Computed values

| compound | space group | theory | remark | bulk modulus [GPa] |
|---|---|---|---|---|
| Ta$_{3}$Mo$_{5}$ | #115 | GGA-PBEsol | - | 256 |
| CdMgZn$_{3}$S$_{2}$Te$_{3}$ | #8 | GGA-PBEsol | - | 53 |
| TiRu$_{4}$Zn$_{2}$Ge | #123 | PET-OMat-S (machine-learned potential) | - | 196 |
| Zr7TiC2N2 | Imm2 | GGA-PBEsol | - | 177 |
| Mg$_{2}$VI$_{6}$ | #162 | PET-OMat-S+D3(BJ) (machine-learned potential) | - | 18 |
| Sn3S5Se | Cm | rVV10 | - | 36 |
| Rh$_{3}$Ni$_{2}$ | #12 | GGA-PBEsol | - | 270 |
| HfTaCoNi | #38 | SevenNet-0 (machine-learned potential) | - | 193 |
| Mn$_{2}$FeZn | #123 | PET-OMat-S (machine-learned potential) | doubtful: it relaxed to a cell whose proportions differ from the given one's by over 8% | 86 |
| Hf$_{3}$Rh$_{2}$Cu | #123 | GGA-PBEsol | - | 174 |
| CaZnO$_{2}$ | #62 | GGA-PBEsol | - | 113 |
| CaMgZn2Al | I-4m2 | SOGGA | - | 56 |
| Pt2CuLi | Fm-3m | HSEsol | - | 174 |
| caesium tetrachlorozincate (Cs$_{2}$ZnCl$_{4}$) | #139 | GGA-PBEsol | - | 19 |
| RuAgO$_{3}$ | #47 | MACE-MPA-0 (machine-learned potential) | - | 114 |
| BaSr$_{5}$O$_{6}$ | #189 | GGA-PBEsol | - | 86 |
| Ba2Al3GaSe8 | Pm | PET-OMat-S (machine-learned potential) | - | 26 |
| RbScMnCl$_{6}$ | #149 | MACE-MPA-0 (machine-learned potential) | - | 17 |
| Ru2AlGe | P4/mmm | GGA-PBEsol | - | 235 |
| In2PbGeTe2 | Cm | r2SCAN+rVV10 | - | 28 |
| Pt$_{5}$AuIn$_{2}$ | #139 | GGA-PBEsol | - | 215 |
| WTiMo2S8 | P-6m2, No. 187 | rVV10 | - | 56 |
| LaRh$_{2}$Cu$_{4}$ | #139 | MACE-MPA-0 (machine-learned potential) | - | 116 |
| CoPtGe | #216 | PET-OMat-S (machine-learned potential) | - | 167 |
| AgCuGa$_{2}$Se$_{4}$ | #121 | PET-MAD-S 1.6+D3(BJ) (machine-learned potential) | - | 63 |
| NbTiWSi$_{6}$ | #3 | GGA-PBEsol | - | 191 |
| CuZnGe | #216 | HSE | - | 88 |
| Ba$_{4}$SSe$_{3}$ | #166 | SevenNet-l3i5 (machine-learned potential) | - | 35 |
| Y$_{2}$AsO$_{2}$ | #139 | HSE | - | 82 |
| RbTlHgS$_{2}$ | #13 | PET-OMAD-S (machine-learned potential) | - | 10 |
| CrMoNi$_{8}$ | #83 | SevenNet-l3i5 (machine-learned potential) | - | 221 |
| Mg2AgGaSe4 | I-42m | GGA-PBEsol | - | 53 |